With r2SCAN+rVV10, we obtain for Ba₆RhSe₂I₃ (C2/m) a ΔE_hull of 7 meV per atom, a N(EF) of 0.46 per eV per atom and a Sommerfeld parameter γ from the bare DOS at EF of 13.1 mJ/(mol K²).
Calculations on Ca₆N₃Se (P2₁/m) with r2SCAN yield a ΔE_hull of 91 meV per atom, a cohesive energy (E_coh) of 4.07 eV/atom and a crystal density of 2.98 g/cm^3.